{"formula": "tetragonal Pt6CuSb", "sg": "P4/mmm", "case": "P4/mmm configuration, 67% heteroatomic pairs", "xc": "HSEsol", "remark": "doubtful: it includes the strain energy of another functional's geometry", "total energy with respect to the Fm-3m-ordered phase [meV/atom]": 0.662}
{"formula": "tetragonal CdHfF6", "sg": "P4/mmm", "case": "P4/mmm configuration, 67% heteroatomic pairs", "xc": "MS2", "remark": "doubtful: it includes the strain energy of another functional's geometry", "total energy with respect to the Fm-3m-ordered phase [meV/atom]": 55.93}